α-cristobalite SiO2(101) surface with a single-silanol density of 4.9 nm⁻², reaction O-MoCl4* + SiH4 → O-MoHCl3* + SiH3Cl (ligand swap with a co-reactant; following O-H* + MoCl5 → O-MoCl4* + HCl; the grafted Mo is bonded to one O of the surface), 1.63 nm² surface cell | HSE06-D3(BJ)//r²SCAN+rVV10 with a ωB97M-V cluster correction (remark: not checked against measurements) | adsorption energy before reaction (negative if bound) -0.18 eV | reaction energy (from the separated reactants to the separated products) -0.14 eV | reaction energy (from the separated reactants to the adsorbed products, before desorption) -0.59 eV | desorption energy of the gaseous product 0.45 eV
(111)-oriented silicon with H termination (1 H per surface Si), reaction Si-H* + AlCl3 → Si-AlCl2* + HCl (ligand exchange on a hydrogen-ended surface), 1.15 nm² supercell | r²SCAN+rVV10 (remark: not checked against measurements) | adsorption energy before reaction (negative if bound) -0.64 eV | reaction energy (from the separated reactants to the separated products) 0.99 eV | reaction energy (from the separated reactants to the adsorbed products, before desorption) 0.47 eV | desorption energy of the gaseous product 0.52 eV